{"compound": "Nb₂O₅ (diniobium pentoxide)", "space_group": "No. 2", "system": "pressure: 12 GPa", "method": "rev-vdW-DF2", "hole effective mass mh* harmonically averaged over directions [m_e]": 1.036}
{"compound": "ScAl₆GaN₈", "space_group": "No. 156", "method": "r2SCAN", "bulk modulus B [GPa]": 198}
{"compound": "Sc₈AsP₃Te₄", "space_group": "No. 166", "method": "HSE06", "theoretical band gap [eV]": 0.00}
{"compound": "Sc5IrIn4", "space_group": "P4/mmm", "system": "+1% biaxial strain in the (001) plane", "method": "SCAN+rVV10", "density of electronic states g(E) within roughly 0.2 eV on either side of the Fermi level [states/eV per atom]": 0.704}
{"compound": "CTe2", "space_group": "Pbcn", "system": "at 0.5 GPa", "method": "rVV10", "hole effective mass mh* harmonically averaged over directions [m_e]": 0.253}
{"compound": "CuAlSnSe₄", "space_group": "No. 82", "method": "EV93", "optical transition energy (median) [eV]": 4.671}
{"compound": "Ni₅S", "space_group": "No. 12", "method": "HSE06", "remark": "doubtful: a missing or small moment may come from starting with too little spin, or none", "formation enthalpy [eV per atom]": 0.06}
{"compound": "Zr2Pt6B", "space_group": "Fm-3m", "method": "vdW-DF3-opt1", "remark": "doubtful: the cell is unstable against strain in DFT", "c11 [GPa]": 269.0, "c12 [GPa]": 209.1, "c44 [GPa]": -229.5}
{"compound": "PdIrNi₂Ge₂", "space_group": "No. 187", "method": "PET-OMat-S (machine-learned potential)", "remark": "without LO-TO splitting", "highest phonon wavenumber at q = 0 (without LO–TO splitting) [cm^-1]": 248}
{"compound": "ZnMn₂CrO₆", "space_group": "No. 146", "system": "under biaxial strain of +1.5% in the (0001) plane", "method": "vdW-DF-cx", "largest local magnetic moment (spin contribution) [μ_B]": 3.101}
{"compound": "FePt2Mn", "space_group": "Pmmm", "method": "vdW-DF-cx", "remark": "not the ground state", "cell volume per atom [A^3/atom]": 14.0}
{"compound": "Sc₅Co₄Sb", "space_group": "No. 123", "system": "spin-unpolarized", "method": "HSE06", "theoretical band gap [eV]": 0.00}